compound  symmetry  case  method  vacuum work function [eV]  measured
trigonal Pt2KSi  P-3m1, no. 164  (0001) facet  DFT-r2SCAN  0.96  -
Pt4AuInP  P4/mmm  (001) surface  DFT-r2SCAN  5.62  -
rhombohedral Ni12BaB6  R-3m, no. 166  (01-12) facet, without spin polarization  DFT-r2SCAN  4.34  -
KNiIn4  Cmcm  (010) surface, no spin  DFT-r2SCAN  3.74  -
B2 RhYb  -  (110) facet  r2SCAN+rVV10  3.58  -
tetragonal Ga4Sr  I4/mmm, no. 139  (110) facet  DFT-r2SCAN  3.66  -
orthorhombic RhLaGe  Pnma, no. 62  (101) facet  DFT-r2SCAN  2.40  -
AcPt2Sn2  I4/mmm  (100) surface  DFT-r2SCAN  4.07  -
monoclinic Au9Mg  P2/m, no. 10  (001) facet  DFT-r2SCAN  5.14  -
orthorhombic PtOsSi  Pnma, no. 62  (210) facet  DFT-r2SCAN  4.96  -
cubic Ga4Mn  Im-3m, no. 229  (110) facet, without spin polarization  DFT-r2SCAN  3.61  -
ThCr2Si2-type SrPd2Sb2  I4/mmm  (116) surface  r2SCAN+rVV10  3.92  -
B19 TiPt  Pmma  (110) surface  r2SCAN+rVV10  4.33  -
orthorhombic Zr2Hf  Cmcm, no. 63  (021) facet  DFT-r2SCAN  3.80  -
ThNi2Ge2  I4/mmm  (112) surface, no spin  r2SCAN+rVV10  4.23  -
B19 Mg0.5Cd0.5  -  (001) facet  DFT-PBE  3.87  -
tetragonal In5Y4Cs  P4/mmm, no. 123  (001) facet  DFT-PBE  1.80  -
La  P6/mmm  (21-30) surface  DFT-PBE  3.03  La (α, hexagonal, P63/mmc): work function = 3.5 eV
orthorhombic NiPrH3  Cmcm, no. 63  (010) facet  DFT-r2SCAN  2.67  -
cubic PtBaNa  F-43m, no. 216  (110) facet  DFT-PBE  2.60  -
orthorhombic VPS  Immm, no. 71  (103) facet  DFT-PBE  4.68  -
tetragonal Pd2CaBa2  P4/mbm, no. 127  (310) facet  DFT-r2SCAN  2.42  -
cubic PtLa  Pm-3m, no. 221  (110) facet  DFT-r2SCAN  2.60  -
monoclinic TlPdBa  C2/m, no. 12  (11-2) facet  DFT-r2SCAN  2.85  -